First-principles data

| compound | symmetry | case | method | remark | result |
|---|---|---|---|---|---|
| cubic In₂Ge | Fm-3m, cubic | (110) surface plane, 4.8 Å thick layer | DFT-r2SCAN | doubtful | mean nearest-neighbour distance 2.880 Å; minimum interatomic distance 2.880 Å |
| tetragonal AgCl | P4₂/mnm, tetragonal | (110) surface plane, 17.5 Å thick layer | DFT-PBEsol | - | mean nearest-neighbour distance 2.480 Å; vertical distance between the film's topmost and bottommost nuclei 13.85 Å; minimum interatomic distance 2.368 Å |
| Y2CoAl4Ge2 | I4/mmm | (001) surface, 9.7 Å film | DFT-r2SCAN | - | mean nearest-neighbour distance 2.618 Å; vertical distance between the film's topmost and bottommost nuclei 6.912 Å; minimum interatomic distance 2.412 Å |
| monoclinic Ga₂AgSc₂ | C2/m, monoclinic | (010) surface plane, 4.2 Å thick layer | DFT-r2SCAN | - | mean nearest-neighbour distance 2.667 Å; vertical distance between the film's topmost and bottommost nuclei 2.545 Å; minimum interatomic distance 2.548 Å |